[DFT-HSE06] tetragonal ordered W₀.₅Mo₀.₅Ge₀.₅Si₁.₅ [P4/mmm], neutral V_Si center (next to 1 Ge, 4 Mo, 4 Si and 1 W), relative to the pure elements, supercell of 48 atoms (remark: doubtful: it includes the strain energy of another functional's geometry): defect formation energy = 3.3 eV
[DFT-r2SCAN] tetragonal Rh₅Ge₇ [I4mm], neutral V_Rh center (5-fold site), Ge-rich case, periodic cell with 36 atoms: defect formation energy = 2.2 eV